At the r2SCAN level, the (01-11) surface of Rb2Ba2Mg7Ga4F24 (P-3m1) shows a surface energy of 0.5 J/m².

At the r2SCAN level, LiMoO₃ (R3c) shows a net magnetic moment of 0.0 μB per atom.